Q: What does HSE06 hybrid DFT give for orthorhombic SrEr2O4 (Pnma) (remark: 4f moments left out)?
A: The magnetic moment per atom is 0.0 μB per atom.

Task: estimate the HSE06 hybrid DFT result for monoclinic CaGa4O7 (C2/c).
Answer: magnetic moment per atom 0.0 μB per atom